At the r2SCAN level, rhombohedral CuNi₃S₈ (R3̄, no. 148) shows a mean Bader atomic volume of copper of 10.8 Å3, a mean Bader atomic volume of nickel of 10.3 Å3 and a mean Bader atomic volume of sulfur of 18.0 Å3. According to r2SCAN, rhombohedral YZr₂Zn₉ (R3̄m, no. 166) has a magnetization M of 0.19 μB/atom. At the r2SCAN+rVV10 level, Ba2Au3InBi4 (P-4m2) shows a bare plasma frequency ω_pl of 4.18 eV, an rms Fermi velocity ⟨v_F²⟩^(1/2) of 8.40 ×10⁵ m/s, an interconnect figure of merit ρλ of 24.8 ×10⁻¹⁶ Ω m², a smallest principal plasma frequency of 1.20 eV, a ħω_p (max) of 5.05 eV and a ρλ along the most favorable axis of 17.2 ×10⁻¹⁶ Ω m². According to r2SCAN+U, Ba3La7Cr7Ti3O30 (P1) has a mean Bader atomic volume of barium of 20.0 Å3, a mean Bader atomic volume of lanthanum of 17.4 Å3, a mean Bader atomic volume of chromium of 7.4 Å3, a mean Bader atomic volume of titanium of 6.7 Å3 and a mean Bader atomic volume of oxygen of 11.6 Å3. According to r2SCAN, LaRhAuGe2 (P4/nmm) has a bare plasma frequency ω_pl of 4.75 eV, an rms Fermi velocity ⟨v_F²⟩^(1/2) of 6.19 ×10⁵ m/s, an interconnect figure of merit ρλ of 13.9 ×10⁻¹⁶ Ω m², a smallest principal plasma frequency of 3.79 eV, a ħω_p (max) of 5.17 eV and a ρλ along the most favorable axis of 12.0 ×10⁻¹⁶ Ω m². At the r2SCAN+rVV10 shifted to the HSE06 gap level, InPaI6 (C2/m) shows a zero-frequency electronic refractive index of 2.31, an ε_∞ of 5.35, a refractive index n (λ = 589 nm) of 2.81, a birefringence in the long-wavelength limit of 0.228, a birefringence at 589 nm of 0.727 and a direct absorption edge (α = 1 μm⁻¹) of 2.10 eV. At the r2SCAN level, tetragonal GdOs₂Al₂B (P4/mmm, no. 123) shows a bare plasma frequency ω_pl of 3.52 eV, an rms Fermi velocity ⟨v_F²⟩^(1/2) of 4.72 ×10⁵ m/s, an interconnect figure of merit ρλ of 20.0 ×10⁻¹⁶ Ω m², a smallest principal plasma frequency of 3.32 eV, a ħω_p (max) of 3.89 eV and a ρλ along the most favorable axis of 18.9 ×10⁻¹⁶ Ω m². At the r2SCAN level, BaAu2ZnAl (I-4m2) shows a real permittivity ε′ at 633 nm of -11 and an imaginary part of the dielectric function at 633 nm of 20.